Calculated properties

## HfZrZnIn [P4mm]
HSE06 results
formation energy: -0.24 eV/atom